Calculated properties

compound  symmetry  method  remark  result
TiNb3C2P2  P3m1  optPBE-vdW  -  N(E) within ~0.2 eV of EF 0.295 states/eV per atom
Mn2AuGe  P4/mmm  WC  doubtful: the result may owe much to the strain of another method's geometry  N(E) within ~0.2 eV of EF 1.068 states/eV per atom; average Fermi velocity 2.577 10⁵ m/s; spin polarization around the Fermi energy -41.73 %; max. atomic spin moment ms 3.550 Bohr magnetons